Formula & System & Functional & Remark & Result \\
\hline
fluorinated monoclinic HfO2(001) with 7.6 × 10¹⁴ bridging F atoms/cm² & C atom (bonded to 2 H, C and Zn) of intact adsorbed ZnEt2, 0.95 nm⁻² coverage & r2SCAN ΔSCF on r2SCAN+rVV10 geometries & its lab check passed, but had no case like this; one of several forms of this termination; the surface is metastable, as it has a lower form & binding energy E_b of the carbon 1s level with respect to the vacuum level of the surface without adsorbates (calibrated to one measured line) 289.06 eV \\
α-cristobalite SiO2(101) surface with 4.9 single silanol groups per nm² & C atom (in C4H10BO2; bonded to 3 H and C; one of 2 alike) of the adsorbed product of the step O-H* + B(OEt)3 → O-B(OEt)2* + EtOH, 0.61 nm⁻² coverage & r2SCAN ΔSCF on r2SCAN+rVV10 geometries & its lab check passed, but had no case like this; the product may have lower forms & binding energy E_b of the carbon 1s level with respect to the vacuum level of the surface without adsorbates (calibrated to one measured line) 290.31 eV \\
hydroxylated α-Al2O3(0001) slab carrying 15.3 bridging OH groups per square nanometer of surface & C atom (in a molecule with no bond to the surface; bonded to 2 H and 2 C; one of 2 alike) of intact adsorbed BuPO3H2, 0.73 nm⁻² coverage & HSE06 ΔSCF on r2SCAN+rVV10 geometries & its lab check passed, but had no case like this & binding energy E_b of the carbon 1s level with respect to the vacuum level of the surface without adsorbates (calibrated to one measured line) 289.82 eV \\
bare Si(100), with buckled dimers (p(2×2)) & C atom (bonded to H and 2 C; one of 3 alike) of intact adsorbed phenol, coverage 0.85 per nm² & HSE06 ΔSCF on r2SCAN+rVV10 geometries & - & binding energy E_b of the carbon 1s level with respect to the vacuum level of the surface without adsorbates (calibrated to one measured line) 289.17 eV \\
hydroxylated monoclinic ZrO2(001), with 7.5 bridging OH per nm² & C atom (in C6H18HfN3; bonded to 3 H and N; one of 6 alike) of the adsorbed product of the step O-H* + Hf(NMe2)4 → O-Hf(NMe2)3* + HNMe2, coverage 0.93 per nm² & HSE06 ΔSCF on r2SCAN+rVV10 geometries & its lab check passed, but had no case like this; the product may have lower forms & binding energy E_b of the carbon 1s level with respect to the vacuum level of the surface without adsorbates (calibrated to one measured line) 290.35 eV \\
clean W(110) surface & C atom (in C8H10O2Ru; bonded to O and Ru, and to 3 W of the surface; one of 2 alike) of the adsorbed product of the step Ru(dmbd)(CO)3 → Ru(dmbd)(CO)2* + CO* (dmbd = 2,3-dimethylbutadiene), 0.88 nm⁻² coverage & r2SCAN ΔSCF on r2SCAN+rVV10 geometries & its lab check passed, but had no case like this; the product may have lower forms & E_B(C 1s) (E_F = 0, calibrated to one experimental line) 284.36 eV \\